Computed values

[HSE06+D3(BJ)] TeAs2 (No. 164): calculated E_LUMO − E_HOMO = 0.000 eV
[EV93] (311) L12 Co3Ti surface, 6.4 Å thick film (remark: doubtful): work function = 3.6 eV
[DFT (LDA)] (10-10) beta-Ca3N2 surface, 7.1 Å thick film: ionization potential = 1.1 eV
[DFT-PBEsol] Ba2LuIrO6 (Fm-3m), neutral Lu-on-Ba antisite, 30-atom cell, from the pure elements: E_f = -0.1 eV